hydrogenated amorphous silicon carbonitride (SiCN:H) with 39% H (modelled as Si36N22C28H54), reaction Si-H + H2S → Si-SH + H2 of one molecule with one Si-H bond, at one 1.5 Å bond picked for a low transition state, with the attacked Si bonded to 2 H, 1 N and 1 C, and the leaving H to 1 Si / r²SCAN on r²SCAN+rVV10 geometries (remark: not checked against measurements; the glass is a bond-switching model) / energy of the molecular precursor state relative to the gas-phase molecule plus the empty glass -0.17 eV
Si27C18O45H54 model of porous organosilicate glass (SiCOH) with two methyls for every three silicon atoms, reaction Si-CH3 + HF → Si-F + CH4 of one molecule with one Si-CH3 bond, at one 1.84 Å bond picked as typical, with the attacked Si bonded to 3 O and 1 C, and the leaving C to 3 H and 1 Si at angles of 111°, 111° and 111° to the bond / rev-vdW-DF2 on r²SCAN+rVV10 geometries (remark: not checked against measurements; the glass is a bond-switching model) / energy of the molecular precursor state relative to the gas-phase molecule plus the empty glass -0.18 eV
amorphous hydrogenated silicon carbide (a-SiC:H) containing 42 at.% hydrogen (Si40C44H60 model), reaction Si-H + HF → Si-F + H2 of one molecule with one Si-H bond, at one 1.5 Å bond picked for a low product, with the attacked Si bonded to 1 H and 3 C, and the leaving H to 1 Si / rev-vdW-DF2 on r²SCAN+rVV10 geometries (remark: not checked against measurements; the glass is a bond-switching model) / energy of the molecular precursor state relative to the gas-phase molecule plus the empty glass -0.38 eV
a-SiO2 with a low mass density, reaction Si-O + HF → Si-F + H-O of one molecule with one Si-O bond, at one 1.62 Å bond picked for a low transition state, with the attacked Si bonded to 4 O, and the leaving O to 2 Si at an angle of 129° to the bond / r²SCAN on r²SCAN+rVV10 geometries (remark: not checked against measurements; the glass is a bond-switching model) / energy of the molecular precursor state relative to the gas-phase molecule plus the empty glass -0.27 eV